{"formula": "orthorhombic dimolybdenum carbide", "case": "(010) surface plane, 12.1 Å slab", "xc": "DFT (PBE)", "mean NN distance [angstrom]": 2.083, "separation of the film's two opposite outermost atomic planes [angstrom]": 10.70, "minimum atomic pair distance r_min [angstrom]": 2.025}
{"formula": "orthorhombic GaAl2N3", "sg": "Imm2", "case": "(010) surface plane, 18.7 Å slab", "xc": "DFT (PBEsol)", "mean NN distance [angstrom]": 1.880, "separation of the film's two opposite outermost atomic planes [angstrom]": 17.27, "minimum atomic pair distance r_min [angstrom]": 1.791}
{"formula": "tetragonal LaCuAl3", "sg": "I4mm", "case": "(100) surface plane, 4.3 Å slab", "xc": "DFT (PBEsol)", "mean NN distance [angstrom]": 2.580, "separation of the film's two opposite outermost atomic planes [angstrom]": 2.372, "minimum atomic pair distance r_min [angstrom]": 2.409}
{"formula": "tetragonal niobium mononitride (NbN)", "sg": "I4_1md", "case": "(110) surface plane, 6.1 Å slab", "xc": "DFT (r2SCAN)", "mean NN distance [angstrom]": 2.129, "separation of the film's two opposite outermost atomic planes [angstrom]": 4.997, "minimum atomic pair distance r_min [angstrom]": 2.110}
{"formula": "anosovite-type tantalum(V) nitride", "case": "(010) surface plane, 10.2 Å slab", "xc": "DFT (PBEsol)", "mean NN distance [angstrom]": 1.948, "separation of the film's two opposite outermost atomic planes [angstrom]": 9.257, "minimum atomic pair distance r_min [angstrom]": 1.863}
{"formula": "monoclinic In3AlGaN2Sb3", "sg": "Cm", "case": "(010) surface plane, 8.0 Å slab", "xc": "DFT (PBE)", "mean NN distance [angstrom]": 2.231, "separation of the film's two opposite outermost atomic planes [angstrom]": 7.470, "minimum atomic pair distance r_min [angstrom]": 1.799}
{"formula": "NaCl-type aluminum arsenide", "case": "(110) surface plane, 13.0 Å slab", "xc": "DFT (PBEsol)", "mean NN distance [angstrom]": 2.570, "separation of the film's two opposite outermost atomic planes [angstrom]": 11.37, "minimum atomic pair distance r_min [angstrom]": 2.502}
{"formula": "o-hafnia", "sg": "Pca2_1", "case": "(100) surface plane, 7.8 Å slab", "xc": "DFT (PBEsol)", "mean NN distance [angstrom]": 1.994, "separation of the film's two opposite outermost atomic planes [angstrom]": 7.293, "minimum atomic pair distance r_min [angstrom]": 1.964}
{"formula": "orthorhombic CsBaI3", "sg": "Pnma", "case": "(100) surface plane, 9.1 Å slab", "xc": "DFT (r2SCAN)", "mean NN distance [angstrom]": 3.504, "separation of the film's two opposite outermost atomic planes [angstrom]": 7.964, "minimum atomic pair distance r_min [angstrom]": 3.312}
{"formula": "monoclinic Pb5Se2Te3", "sg": "C2/m", "case": "(010) surface plane, 6.3 Å slab", "xc": "DFT (PBEsol)", "mean NN distance [angstrom]": 2.897, "separation of the film's two opposite outermost atomic planes [angstrom]": 3.438, "minimum atomic pair distance r_min [angstrom]": 2.777}
{"formula": "In2PSb", "case": "(11-20)-oriented film, ≈9-Å-thick layer, film plane {110} in the underlying cubic frame, outermost Sb exchanged for As", "xc": "DFT (PBEsol)", "mean NN distance [angstrom]": 2.590, "vertical distance between the top and bottom atoms [angstrom]": 7.199, "minimum distance d_min from a substitution site to any atom in the rest of the slab [angstrom]": 2.632}
{"formula": "ZnCl2", "sg": "R-3m", "case": "sheet, 1 layer", "xc": "rev-vdW-DF2", "mean NN distance [angstrom]": 2.473, "vertical distance between the top and bottom atoms [angstrom]": 2.759, "unit-cell edge length a [angstrom]": 3.554}
{"formula": "rhombohedral CdCuSe2", "sg": "R3m", "case": "(11-20) surface plane, 4.0 Å slab", "xc": "DFT (PBEsol)", "mean NN distance [angstrom]": 2.350, "separation of the film's two opposite outermost atomic planes [angstrom]": 2.949, "minimum atomic pair distance r_min [angstrom]": 2.270}
{"formula": "tetragonal Sr4Bi2O", "sg": "I4/mmm", "case": "(100) surface plane, 5.1 Å slab", "xc": "DFT (PBE)", "mean NN distance [angstrom]": 2.840, "separation of the film's two opposite outermost atomic planes [angstrom]": 3.370, "minimum atomic pair distance r_min [angstrom]": 2.486}
{"formula": "cubic palladium monosilicide (PdSi)", "sg": "P2_13", "case": "(001) surface plane, 4.9 Å slab", "xc": "DFT (PBE)", "mean NN distance [angstrom]": 2.494, "separation of the film's two opposite outermost atomic planes [angstrom]": 3.057, "minimum atomic pair distance r_min [angstrom]": 2.472}
{"formula": "hexagonal La2O3", "sg": "P-3m1", "case": "(10-11) surface, 8.9 Å film", "xc": "DFT (PBEsol)", "mean NN distance [angstrom]": 2.274, "separation of the film's two opposite outermost atomic planes [angstrom]": 7.841, "minimum atomic pair distance r_min [angstrom]": 2.167}
{"formula": "GaAl2As3", "sg": "I-4m2", "case": "(100) surface, 10.1 Å film", "xc": "DFT (PBEsol)", "mean NN distance [angstrom]": 2.447, "separation of the film's two opposite outermost atomic planes [angstrom]": 8.527, "minimum atomic pair distance r_min [angstrom]": 2.425}
{"formula": "orthorhombic SrGa2In2", "sg": "Imm2", "case": "(010) surface plane, 7.3 Å slab", "xc": "DFT (PBE)", "mean NN distance [angstrom]": 2.905, "separation of the film's two opposite outermost atomic planes [angstrom]": 5.499, "minimum atomic pair distance r_min [angstrom]": 2.690}
{"formula": "tetragonal PbSn4Te5", "sg": "I4/mmm", "case": "(110) surface plane, 9.7 Å slab", "xc": "DFT (PBE)", "mean NN distance [angstrom]": 3.132, "separation of the film's two opposite outermost atomic planes [angstrom]": 6.496, "minimum atomic pair distance r_min [angstrom]": 3.072}
{"formula": "Ge2Sb2S5", "sg": "P-3m1", "case": "sheet, 1 layer", "xc": "rev-vdW-DF2", "mean NN distance [angstrom]": 2.688, "vertical distance between the top and bottom atoms [angstrom]": 12.81, "unit-cell edge length a [angstrom]": 3.865}
{"formula": "trigonal YMoSe3", "sg": "P3m1", "case": "free-standing 2D crystal, 1-layer-thick film", "xc": "PBE+D3(BJ)", "mean NN distance [angstrom]": 2.544, "vertical distance between the top and bottom atoms [angstrom]": 6.638, "unit-cell edge length a [angstrom]": 3.954}
{"formula": "monoclinic KSbS2", "sg": "C2/c", "case": "(001) surface plane, 8.9 Å slab", "xc": "DFT (PBE)", "mean NN distance [angstrom]": 2.635, "separation of the film's two opposite outermost atomic planes [angstrom]": 6.452, "minimum atomic pair distance r_min [angstrom]": 2.370}
{"formula": "BeCo2Si", "sg": "Fm-3m", "case": "(110) surface, 5.6 Å film", "xc": "DFT (PBEsol)", "mean NN distance [angstrom]": 2.271, "separation of the film's two opposite outermost atomic planes [angstrom]": 3.892, "minimum atomic pair distance r_min [angstrom]": 2.245}
{"formula": "tetragonal Ga3NAs2", "sg": "I-4m2", "case": "(100) surface plane, 5.7 Å slab", "xc": "DFT (PBE)", "mean NN distance [angstrom]": 2.218, "separation of the film's two opposite outermost atomic planes [angstrom]": 4.608, "minimum atomic pair distance r_min [angstrom]": 1.957}